With DFT-r2SCAN, we obtain for InPt(211) surface in Pm-3m, no. 221 an E_vac − EF of 4.47 eV.

Calculations on Sr3Ge2(110) surface in P4/mbm, no. 127 with DFT-r2SCAN yield an E_vac − EF of 2.49 eV.

With r2SCAN+rVV10, we obtain for Hf2CBi2(0001) surface in R-3m, no. 166 an E_vac − EF of 4.08 eV.

With DFT-PBEsol, we obtain for the (131) surface of W4BeB4 in Cmcm an E_vac − EF of 4.87 eV.

Calculations on Sc5O2N3(10-3) surface in C2/m, no. 12 with DFT-r2SCAN yield an E_vac − EF of 1.50 eV.

Calculations on the (212) surface of WRu2Ir in P4/mmm with DFT-r2SCAN yield an E_vac − EF of 4.68 eV.

With DFT-r2SCAN, we obtain for the (131) surface of CrB-type NbB in Cmcm an E_vac − EF of 3.50 eV. In the lab, NbB (Cmcm) shows a work function of 3.61 eV (298 K).

With DFT-r2SCAN, we obtain for InRuLaH2(10-13) surface in P63/mmc, no. 194 an E_vac − EF of 3.12 eV.

With DFT-r2SCAN, we obtain for Au2Pd(01-11) surface in P-3m1, no. 164 an E_vac − EF of 5.27 eV.

With DFT-r2SCAN, we obtain for Sc8Cs3S12(001) surface in P2/m, no. 10 an E_vac − EF of 2.15 eV.

With r2SCAN+rVV10, we obtain for the (11-20) surface of HoErWB6 in P6mm an E_vac − EF of 3.71 eV.

Calculations on B1 scandium monosulfide(100) surface with r2SCAN+rVV10 yield an E_vac − EF of 2.78 eV.